Computed values

According to r²SCAN+U, Mn3VO8 in Cmc21 has an average self-force constant of Mn of 444 N/m, an average self-force constant of V of 312 N/m and an average self-force constant of O of 235 N/m. At the r²SCAN level, TiSi₂O₆ in C2/c shows an average self-force constant of Ti of 418 N/m, an average self-force constant of Si of 731 N/m and an average self-force constant of O of 349 N/m. At the r²SCAN level, NiPdSi₂ in P2₁/m shows an average self-force constant of Ni of 146 N/m, an average self-force constant of Pd of 165 N/m and an average self-force constant of Si of 152 N/m. According to r²SCAN, erbium sesquisulfide (Er₂S₃) in Pnma has an average self-force constant of Er of 135 N/m and an average self-force constant of S of 121 N/m. At the r²SCAN level, RuIrO₄ in Cmmm shows an average self-force constant of Ru of 515 N/m, an average self-force constant of Ir of 652 N/m and an average self-force constant of O of 294 N/m. At the r²SCAN level, NaGaGe2O6 in C2/c shows an average self-force constant of Na of 52 N/m, an average self-force constant of Ga of 253 N/m, an average self-force constant of Ge of 598 N/m and an average self-force constant of O of 278 N/m. According to r²SCAN, Sn₃GeO₅ in P2₁ has an average self-force constant of Sn of 153 N/m, an average self-force constant of Ge of 527 N/m and an average self-force constant of O of 191 N/m. According to r²SCAN, CaAg₂F₈ in P4/mcc has an average self-force constant of Ag of 492 N/m, an average self-force constant of Ca of 126 N/m and an average self-force constant of F of 130 N/m. According to r²SCAN, FePSe in P21/c has an average self-force constant of Fe of 292 N/m, an average self-force constant of P of 190 N/m and an average self-force constant of Se of 242 N/m. At the r²SCAN level, Y₅Pt₂O₁₂ in C2/m shows an average self-force constant of Y of 202 N/m, an average self-force constant of Pt of 759 N/m and an average self-force constant of O of 193 N/m. According to r²SCAN+rVV10, BaSr2CaSe4 in P2/m has an average self-force constant of Ba of 93 N/m, an average self-force constant of Sr of 76 N/m, an average self-force constant of Ca of 53 N/m and an average self-force constant of Se of 72 N/m. At the r²SCAN level, NaLuP2S6 in P-1 shows an average self-force constant of Na of 20 N/m, an average self-force constant of Lu of 121 N/m, an average self-force constant of P of 393 N/m and an average self-force constant of S of 153 N/m.